Computed values

Crystal & Space group & Case & Functional & Calculated minimum direct band gap [eV] \\
\hline
AgGaSeTe (010) surface & Cc & 4.3 Å film & HSE06@PBE & 2.945 \\